## zinc-blende GaP, Cd dopant on a Ga site next to a Zn dopant on a Ga site, charge -1, spin 1/2, about Cs symmetry, nucleus: P with 3 Ga at 2.34 to 2.36 Å and 1 Zn at 2.39 Å, 3.69 Å from the atom with the most spin
DD-PBE0 on HSE06 geometries results
remark: the isotropic part lacks core polarization
³¹P Fermi contact hyperfine constant: 74.2 MHz
b(³¹P) (A∥ = a + 2b): 43.0 MHz

## zinc-blende InP in F-43m, vacancy of P next to interstitial H, charge +1, spin 1/2, about Cs symmetry, nucleus: P with 4 In at 2.55 to 2.56 Å, 6.46 Å from the atom with the most spin, mean of 2 alike
HSE06 hybrid DFT results
remark: this charge is never the stable one; the isotropic part lacks core polarization
³¹P Fermi contact hyperfine constant: 40.8 MHz
b(³¹P) (A∥ = a + 2b): 4.76 MHz